DFT results

α-quartz GeO2, defect pair of a F-for-O substitution and the H interstitial, charge +1, spin 1/2, about C1 symmetry, nucleus: Ge with 3 O at 1.76 to 1.94 Å, part of the defect and with the most spin / r2SCAN on HSE06 geometries (remark: this charge is never the stable one) / nuclear quadrupole coupling constant C_Q of ⁷³Ge: -63.8 MHz / N↑ − N↓ in the atom's Voronoi cell: 0.461 electrons